Relaxed structures from a DFT study of the gas-phase oxidative addition PtCl2(CO) + PH3 → PtH(PH2)Cl2(CO)

They can include metastable forms and fragments. Learned potentials proposed many of the starting structures.

A free molecule (1 C, 2 Cl, 3 H, 1 O, 1 P and 1 Pt atoms, singlet), relaxed in ωB97X-D3(BJ):
9
pbc="F F F"
Pt 0.379 -0.705 -0.221
C -1.36 -0.943 -0.938
O -2.389 -1.106 -1.376
Cl 0.783 -2.848 -0.904
Cl 2.505 -0.5 0.578
H 0.342 0.964 -0.291
P -0.146 1.117 1.259
H -1.061 2.006 0.635
H 0.947 2.015 1.259

The reactants' complex (1 C, 2 Cl, 3 H, 1 O, 1 P and 1 Pt atoms, singlet), relaxed in ωB97X-D3(BJ):
9
pbc="F F F"
Pt 0.271 -0.891 -0.098
C -1.158 -0.995 -1.305
O -2.02 -1.065 -2.037
Cl 2.02 -0.736 1.388
Cl 0.687 -3.114 -0.551
P 0.076 1.254 0.511
H -0.136 1.456 1.882
H -0.947 2.047 -0.047
H 1.207 2.043 0.258
